formula; method; net magnetization [Bohr magnetons per atom]
normal spinel CoGa2O4; rSCAN; 0.00